{"formula": "bare r-TiO2(110) (r = rutile)", "case": "top Ti atom (originally bonded to 5 O) carrying 2 acac (the surface has 2 H on its O atoms), 1.15 nm² cell", "xc": "r2SCAN+rVV10", "remark": "a state may be metastable; crowded by its periodic images; sensitive to the slab's thickness", "Bader net atomic charge (NAC) of Ti [e]": 2.32, "total Bader charge of the ligands [e]": -1.17, "outward movement of the Ti atom [Å]": 1.56, "shortest Ti–surface bond length [Å]": 1.80, "number of remaining Ti–surface bonds": 3}